Calculated properties

[PBEsol] α-cristobalite SiO2(101) with 4.9 single silanols per nm², band of the O-H stretch of weakly hydrogen-bonded OH bonded to Si (one mode per cell) at the reacting site before the step O-HfCl3* + NH3 → O-HfCl2(NH2)* + HCl (earlier: HfCl4 binds at O-H and loses Cl as HCl), 1.6 nm² cell (remark: not checked against measurements; rough, from few k-points): infrared intensity (per cell, summed over both in-plane directions) = 450 km/mol